Computed values

alpha-thorium dicarbide in No. 15
functional: DFT-r2SCAN
400–700 nm absorption cross section per volume of a sphere in water in the small-particle limit: 47 μm²/μm³
700–1350 nm absorption cross section per volume of a sphere in water in the small-particle limit: 4.6 μm²/μm³

TaPd5Al2 in I4/mmm
functional: DFT-r2SCAN
400–700 nm absorption cross section per volume of a sphere in water in the small-particle limit: 9.2 μm²/μm³
700–1350 nm absorption cross section per volume of a sphere in water in the small-particle limit: 4.3 μm²/μm³

Rh₃Zn₂Ge in No. 65
functional: DFT-r2SCAN
400–700 nm absorption cross section per volume of a sphere in water in the small-particle limit: 15 μm²/μm³
700–1350 nm absorption cross section per volume of a sphere in water in the small-particle limit: 6.4 μm²/μm³

Ca₃LaTl₄ in No. 166
functional: DFT-r2SCAN
400–700 nm absorption cross section per volume of a sphere in water in the small-particle limit: 23 μm²/μm³
700–1350 nm absorption cross section per volume of a sphere in water in the small-particle limit: 5.5 μm²/μm³

YIr₄Zn₈ in No. 139
functional: DFT-r2SCAN
400–700 nm absorption cross section per volume of a sphere in water in the small-particle limit: 22 μm²/μm³
700–1350 nm absorption cross section per volume of a sphere in water in the small-particle limit: 6.2 μm²/μm³

Y₄AuAsTe₂ in No. 10
functional: r2SCAN+rVV10
400–700 nm absorption cross section per volume of a sphere in water in the small-particle limit: 13 μm²/μm³
700–1350 nm absorption cross section per volume of a sphere in water in the small-particle limit: 15 μm²/μm³

La6Ag3N2 in I4/mmm
functional: DFT-r2SCAN
400–700 nm absorption cross section per volume of a sphere in water in the small-particle limit: 31 μm²/μm³
700–1350 nm absorption cross section per volume of a sphere in water in the small-particle limit: 8.1 μm²/μm³

Zr₃Cu₂In₃ in No. 189
functional: DFT-r2SCAN
400–700 nm absorption cross section per volume of a sphere in water in the small-particle limit: 15 μm²/μm³
700–1350 nm absorption cross section per volume of a sphere in water in the small-particle limit: 3.6 μm²/μm³